- elementary step CH<sub>3</sub>C(C)C(CH<sub>2</sub>)CH<sub>2</sub>* + O* → CH<sub>3</sub>C(C)C(CH)CH<sub>2</sub>* + OH* on Ru(10-15): harmonic transition-state theory on rev-vdW-DF2 (remark: this method missed its lab check on barriers; a much lower path may exist) log10 of the site-normalized forward rate constant in s⁻¹ at unit coverages, 200 °C -5.8, log10 of the site-normalized forward rate constant in s⁻¹ at unit coverages, 300 °C -2.6, log10 of the site-normalized forward rate constant in s⁻¹ at unit coverages, 400 °C -0.3, 300 °C reverse rate constant per site at unit coverages, log10(k/s⁻¹) 1.4
- HF(a) → F(a) + H(a) dissociation step on the Mo(111) facet: harmonic transition-state theory on rev-vdW-DF2 (remark: this method missed its lab check on barriers) log10 of the forward rate coefficient in s⁻¹ at 200 °C 13.0, log10 of the forward rate coefficient in s⁻¹ at 300 °C 13.0, log10 of the forward rate coefficient in s⁻¹ at 400 °C 12.9, 300 °C reverse rate constant per site at unit coverages, log10(k/s⁻¹) -0.4, log10 γ at 300 °C, γ = reaction probability per gas-surface collision 0.0